G₀W₀@r²SCAN run on cubic CsK2Sb finished: G0W0 onset of fast impact ionisation for electrons = 4.8 eV, fast impact ionisation onset E_onset for holes (G₀W₀) = 7.2 eV, G_0W_0 lifetime τe at E − E_CBM = 15 eV = 0.49 fs, calculated G0W0 band gap used for the impact ionization rates = 2.55 eV [expt.: band gap = 1.0 eV (cubic, p-type photocathode)]